Simulation summary

Crystal  System  Theory  Remark  Highest occupied level of the slab (before the step, relative to vacuum) [eV]  Lowest unoccupied level of the slab (before the step, relative to vacuum) [eV]
hydrogen-passivated Ge(100)-2×1 surface with one hydrogen atom on each dimer atom  etch step F2(g) → F (on a further Ge) + F (on the site's neighbour H), with the surface's Ge-H (the named bond) parted, which frees HF (the first reaction of F2 near the Ge-H end group's bond of (*Ge)2(*GeH)GeH), 1.28 nm² cell  r2SCAN+rVV10  its k-points omit Γ, so the gap may be too wide  -4.92  -3.54
AlN(0001) under H coverage  reaction SiH2Cl2(g) + H* → SiH2Cl* + HCl(g) (exchange with a surface group; the molecule's Si atom gives one of its own H atoms to the leaving group, and takes the surface's) at a surface Al atom, H on three top atoms in four, 1.00 nm² cell  r2SCAN+rVV10  its k-points omit Γ, so the gap may be too wide  -8.14  -4.11